When H at the coincidence-site interface formed by Ru(0001) and WC-structure TaN(0001) with Ta termination (1.01 nm² of interface per solute atom, surface cell ratio 16:13, relative rotation 13.9°, residual TaN strain 2.2% / 2.2%) is calculated with r2SCAN (remark: this method missed its lab check; an idealized interface, with no sites tried inside the TaN; the host has moments that may be an artifact; the conductor would break within itself first), the Rice-Wang change in cleavage work per impurity atom (negative when embrittling), impurity left on the TaN side of the cleaved interface is -1.24 eV and the change in ideal work of separation per unit area on solute segregation, solute remaining on the TaN surface is -0.20 J/m². We ran PBEsol on Sb substituted on the Si site in the B20 CoSi(001)/O-terminated low-quartz SiO2(0001) coincidence interface (1.54 nm² of interface per solute atom, surface cell ratio 8:7, relative rotation 0°, residual SiO2 strain 2.9% / 1.8%) (remark: the same calculation in r2SCAN missed its lab check; an idealized interface, with no sites tried inside the SiO2; the partner has distorted; the host has moments that may be an artifact; the interface was relaxed in a higher electronic state; the conductor would break within itself first; the fracture surfaces are metastable; the bare oxygen-rich face may have a lower form) and found that its Rice-Wang change in cleavage work per impurity atom (negative when embrittling), impurity left on the CoSi side of the cleaved interface is -1.72 eV. When S solute at the Σ9(221)[1-10] STGB in fcc Cu (0.77 nm² per solute atom) is calculated with PBEsol (remark: only its sign in r2SCAN was checked against measurements), the Rice-Wang change in cleavage work per impurity atom (negative when embrittling), impurity at its minimum-energy site on either cleaved surface is -1.61 eV. When Cu at the (21-31) twin interface of hcp Ru (0.93 nm² per solute atom) is calculated with RPBE (remark: only its sign in r2SCAN was checked against measurements), the Rice-Wang strengthening energy per solute atom (positive = strengthening, negative = embrittling), solute left at its as-cleaved site is -0.81 eV. We ran RPBE on B impurity at the Sigma 3 (112) symmetric tilt boundary about [1-10] in bcc Mo (0.73 nm² per solute atom) (remark: only its sign in r2SCAN was checked against measurements) and found that its Rice-Wang strengthening energy per solute atom (positive = strengthening, negative = embrittling), solute left at its as-cleaved site is -0.35 eV. We ran RPBE+D4 on Si substituting for Al at the coincidence interface of NiAl(110) with two sheets of graphene (one solute in every 1.04 nm², 9:20 surface cells coincident, 30° twist, graphene lattice strained by 0.8% and -1.2%) (remark: the same calculation in r2SCAN missed its lab check; an idealized interface, with no sites tried inside the graphene) and found that its Rice-Wang change in cleavage work per impurity atom (negative when embrittling), impurity left on the NiAl side of the cleaved interface is 0.00 eV. When Ru at the coincidence interface of Cu(111) with C-terminated 3C-SiC(-1-1-1) (one solute atom per 0.72 nm², matched at 13:9 surface cells, rotated by 13.9°, SiC strained by -1.4% and -1.4%) is calculated with RPBE (remark: the same calculation in r2SCAN missed its lab check; an idealized interface, with no sites tried inside the SiC; includes a transfer of charge that parted faces wouldn't have), the Rice-Wang change in cleavage work per impurity atom (negative when embrittling), impurity left on the SiC side of the cleaved interface is 0.31 eV. When C at the Cu(111)/bcc Ta(110) coincidence interface (interfacial solute density of one atom per 0.78 nm², 14:10 surface cells in coincidence at 10.2°, tantalum layer strained by 3.1% and -2.7%) is calculated with r2SCAN (remark: this method missed its lab check; an idealized interface, with no sites tried inside the Ta; the conductor would break within itself first), the Rice-Wang change in cleavage work per impurity atom (negative when embrittling), impurity left on the Cu side of the cleaved interface is 3.07 eV and the change in work of separation per unit area (solute on the Cu fracture surface) is 0.63 J/m². We ran r2SCAN on C at the metal/ceramic-type coincidence boundary joining Ir(111) to the Si-terminated (111) face of 3C-SiC (0.77 nm² of interface per solute atom, surface cell ratio 4:3, relative rotation 30°, residual SiC strain 1.9% / 1.9%) (remark: this method missed its lab check; an idealized interface, with no sites tried inside the SiC; the conductor would break within itself first) and found that its Rice-Wang change in cleavage work per impurity atom (negative when embrittling), impurity left on the Ir side of the cleaved interface is -1.50 eV and its change in work of separation per unit area (solute on the Ir fracture surface) is -0.31 J/m². When interstitial F at the Σ5 (210)[001] symmetric tilt grain boundary in CsCl-type NiAl (one solute atom per 0.73 nm²) is calculated with r2SCAN (remark: not checked against measurements), the Rice-Wang change in cleavage work per impurity atom (negative when embrittling), impurity at its minimum-energy site on either cleaved surface is -2.87 eV, the change in ideal work of separation per area, solute in its most stable free-surface site on either side is -0.63 J/m² and the energy to transfer the solute from an interstitial site in bulk NiAl to its most stable site on either fracture surface is -4.91 eV. We ran RPBE on IrAl (CsCl prototype), Σ3 (111)[1-10] symmetric tilt grain boundary, S on Al site (0.62 nm² per solute atom) (remark: not checked against measurements; the fracture surfaces are metastable) and found that its Rice-Wang change in cleavage work per impurity atom (negative when embrittling), impurity at its minimum-energy site on either cleaved surface is -2.80 eV. We ran RPBE on interfacial C in the Mo(110)/Si3N4(0001) coincidence interface (beta polymorph of Si3N4) (1.05 nm² of interface per solute atom, surface cell ratio 15:2, relative rotation 19.5°, residual Si3N4 strain 3.6% / 1.5%) (remark: the same calculation in r2SCAN missed its lab check; an idealized interface, with no sites tried inside the Si3N4; the fracture surfaces are metastable) and found that its Rice-Wang change in cleavage work per impurity atom (negative when embrittling), impurity left on the Mo side of the cleaved interface is 0.08 eV. When RuAl (CsCl prototype), Σ3 (112)[1-10] symmetric tilt grain boundary, Mn on Ru site (0.87 nm² per solute atom) is calculated with RPBE (remark: not checked against measurements), the Rice-Wang change in cleavage work per impurity atom (negative when embrittling), impurity at its minimum-energy site on either cleaved surface is -0.70 eV. When B substituting for Si at the B20 CoSi(001)/Ti-terminated TiN(111) coincidence interface (1.15 nm² of interface per solute atom, surface cell ratio 6:15, relative rotation 0°, residual TiN strain 1.5% / -2.4%) is calculated with r2SCAN (remark: this method missed its lab check; an idealized interface, with no sites tried inside the TiN; the host has moments that may be an artifact; the interface was relaxed in a higher electronic state; the conductor would break within itself first), the Rice-Wang change in cleavage work per impurity atom (negative when embrittling), impurity left on the CoSi side of the cleaved interface is 0.95 eV and the change in ideal work of separation per unit area on solute segregation, solute remaining on the CoSi surface is 0.13 J/m². When H at the Rh(111)/bcc Ta(110) coincidence interface (interfacial solute density of one atom per 0.75 nm², 6:5 surface cells in coincidence at 19.5°, tantalum layer strained by -0.4% and -2.4%) is calculated with RPBE (remark: the same calculation in r2SCAN missed its lab check; an idealized interface, with no sites tried inside the Ta; the conductor would break within itself first), the Rice-Wang change in cleavage work per impurity atom (negative when embrittling), impurity left on the Rh side of the cleaved interface is -0.64 eV. When C substituting for Si at the coincidence interface of Si-terminated NiSi2(111) with Ti-terminated TiN(111) (0.88 nm² of interface per solute atom, surface cell ratio 7:12, relative rotation 10.9°, residual TiN strain -2.8% / -2.8%) is calculated with PBEsol (remark: the same calculation in r2SCAN missed its lab check; an idealized interface, with no sites tried inside the TiN; the conductor would break within itself first), the Rice-Wang change in cleavage work per impurity atom (negative when embrittling), impurity left on the TiN side of the cleaved interface is -0.55 eV. We ran r2SCAN on S substituting for Sc at the coincidence interface of Al3Sc(111) with Si-terminated 3C-SiC(111) (1.16 nm² of interface per solute atom, surface cell ratio 4:13, relative rotation 13.9°, residual SiC strain 4.1% / 4.1%) (remark: this method missed its lab check; an idealized interface, with no sites tried inside the SiC; the conductor would break within itself first; includes a transfer of charge that parted faces wouldn't have) and found that its Rice-Wang change in cleavage work per impurity atom (negative when embrittling), impurity left on the SiC side of the cleaved interface is 0.09 eV and its change in ideal work of separation per unit area on solute segregation, solute remaining on the SiC surface is 0.01 J/m². When copper substituted for tungsten at the (112)[1-10] symmetrical tilt grain boundary in C11b-structured WSi2 (0.82 nm² per solute atom) is calculated with PBEsol (remark: not checked against measurements), the Rice-Wang strengthening energy per solute atom (positive = strengthening, negative = embrittling), solute left at its as-cleaved site is -2.08 eV. When Al at the Σ7 (321)[-111] symmetric tilt grain boundary in fcc Rh (one solute atom per 0.81 nm²) is calculated with RPBE (remark: only its sign in r2SCAN was checked against measurements), the Rice-Wang change in cleavage work per impurity atom (negative when embrittling), impurity at its minimum-energy site on either cleaved surface is -0.13 eV. When Al segregated at the Σ5 (310)[001] symmetric tilt grain boundary in fcc Ir (0.94 nm² per solute atom) is calculated with r2SCAN (remark: only its sign was checked against measurements), the Rice-Wang change in cleavage work per impurity atom (negative when embrittling), impurity at its minimum-energy site on either cleaved surface is -0.71 eV and the change in ideal work of separation per area, solute in its most stable free-surface site on either side is -0.12 J/m². When Ru at the coincidence interface of Cu(111) with β-Si3N4(0001) (one solute atom per 0.50 nm², matched at 9:1 surface cells, rotated by 0°, Si3N4 strained by -0.3% and -0.3%) is calculated with PBEsol (remark: the same calculation in r2SCAN missed its lab check; an idealized interface, with no sites tried inside the Si3N4; the conductor would break within itself first; the fracture surfaces are metastable), the Rice-Wang change in cleavage work per impurity atom (negative when embrittling), impurity left on the Cu side of the cleaved interface is 0.51 eV. We ran PBEsol on Cu substituting for Al at the Σ3 (112)[1-10] symmetric tilt grain boundary in CsCl-type RhAl (one solute atom per 0.87 nm²) (remark: not checked against measurements) and found that its Rice-Wang change in cleavage work per impurity atom (negative when embrittling), impurity at its minimum-energy site on either cleaved surface is 0.56 eV. We ran RPBE+D4 on carbon at the coherent interface between copper (111) and bilayer hexagonal BN (0.66 nm² of interface per solute atom, surface cell ratio 1:1, relative rotation 0°, residual BN strain 0.7% / 0.7%) (remark: the same calculation in r2SCAN missed its lab check; an idealized interface, with no sites tried inside the BN) and found that its Rice-Wang change in cleavage work per impurity atom (negative when embrittling), impurity left on the Cu side of the cleaved interface is 0.04 eV. When Nb at the Mo(110)/bcc Ta(110) coincidence interface (interfacial solute density of one atom per 0.63 nm², 9:8 surface cells in coincidence at 19.5°, tantalum layer strained by 1.1% and 1.1%) is calculated with r2SCAN (remark: this method missed its lab check; an idealized interface, with no sites tried inside the Ta; an atom of the conductor has entered the other material), the Rice-Wang change in cleavage work per impurity atom (negative when embrittling), impurity left on the Mo side of the cleaved interface is -0.27 eV and the change in work of separation per unit area (solute on the Mo fracture surface) is -0.07 J/m².